First-principles data

## ZnMgSb4 (010) surface in F222
r2SCAN results
remark: may be polar
E_surf: 0.51 J/m^2

## Pd7Au2O10 in P-1, (112) surface
r2SCAN results
E_surf: 1.07 J/m^2

## Ag9Ba (20-1) surface in C2/m
PBEsol results
E_surf: 0.80 J/m^2

## AlB2-type TiB2 in P6/mmm, (0001) surface
r2SCAN results
E_surf: 4.42 J/m^2

## SnTiAlLaO6 (01-12) surface in R3
r2SCAN results
E_surf: 0.98 J/m^2

## Ti4Nb2GaAlH2 in Amm2, (100) surface
PBEsol results
E_surf: 2.15 J/m^2

## trifluoramine (30-31) surface in P63mc
r2SCAN results
E_surf: 0.02 J/m^2

## Zn4Al2Te5 in I41/amd, (103) surface
r2SCAN+rVV10 results
E_surf: 0.57 J/m^2